DFT results

## orthorhombic CsNa2H3 [#71]
HSE results
calculated largest spacing between adjacent energy levels near the Fermi level: 3.896 eV
calculated E_gap (HOMO-LUMO): 3.896 eV

## orthorhombic Sc5Fe2Cu [#69]
GGA-PBEsol results
average DOS within approximately ±0.4 eV of the Fermi level: 1.116 states/eV per atom

## HfTiMn4 [F-43m], neutral Mn-on-Hf antisite, 24-atom cell
MS2 results
remark: doubtful
average DOS within approximately ±0.4 eV of the Fermi level: 0.672 states/eV per atom
spin polarisation of the electronic states near the Fermi level: 7.98 %
total spin magnetic moment of the cell: 18.03 Bohr magnetons
maximum local spin moment: 3.531 Bohr magnetons

## monoclinic TaPtS2Se2 [#8]
r2SCAN+D3(BJ) results
calculated band gap: 0.00 eV

## Nb2As3 [C2/m]
PET-OMAD-S (machine-learned potential) results
θ_D from elastic constants: 342.7 K

## trigonal Mg6Ir2Ag [#164]
SevenNet-0 (machine-learned potential) results
heat of formation: -0.28 eV/atom

## tetragonal Cu2AlBS4 (100) [#82], film thickness 5.1 Å
GGA-PBEsol results
remark: doubtful: the cells may differ in a second way, such as a distortion that only some of them made, so their differences needn't come from the stated change
electron affinity (EA): 4.43 eV

## orthorhombic ordered Cs0.25Rb0.25Li0.5Br [#44]
r²SCAN results
Hill-averaged shear modulus G_H: 7.53 GPa
VRH Young's modulus: 19.59 GPa
largest normal-mode wavenumber at the simulation cell's Brillouin-zone center: 368.6 cm⁻¹
alloy formation enthalpy from the Immm parent compounds RbLiBr2 and CsLiBr2: 3.352 meV atom⁻¹
ν_H: 0.300
longitudinal wave speed c_L in a polycrystal: 2.764 km s⁻¹

## orthorhombic KCN [#59]
r²SCAN results
heat of formation: -0.41 eV/atom
observed: KCN (Fm-3m): formation enthalpy -113 kJ/mol (298 K)

## AgBr3 [R-3m], (11-20) surface, 6.3 Å film
r²SCAN results
mean NN distance: 2.601 Å
film thickness measured between the outermost atomic centers: 4.328 Å
shortest nearest-neighbor distance: 2.538 Å

## trigonal MgY2S3 (10-10) [#164], film thickness 9.8 Å
MS0 results
remark: doubtful
average DOS within approximately ±0.2 eV of the Fermi level: 0.409 states/eV per atom

## tetragonal YRh2GaSi [#129]
PET-OMat-S (machine-learned potential) results
Hill-averaged shear modulus G_H: 38.60 GPa
VRH Young's modulus: 106.0 GPa
C11: 177.8 GPa
C12: 112.7 GPa
C13: 124.0 GPa
C33: 178.5 GPa

## orthorhombic Mo12Ir2PtAl [#25], H_i^0, supercell size: 32 atoms
HSE03 results
average DOS within approximately ±0.4 eV of the Fermi level: 0.713 states/eV per atom

## rhombohedral CoPt2Cu (11-20) [#160], film thickness 8.0 Å
HSE results
work function φ: 4.68 eV

## tetragonal ordered In0.8Ga0.2P (100) [#82], film thickness 9.1 Å
HSE03 results
calculated band gap: 1.50 eV
observed: bulk In0.8Ga0.2P (alloy, F-43m): band gap 1.54 eV (single crystal, 300 K, direct, absorption)

## Mg6Ga2N [Fm-3m], (111) surface, 5.0 Å film
r2SCAN+D3(BJ)+SOC results
calculated band gap: 0.00 eV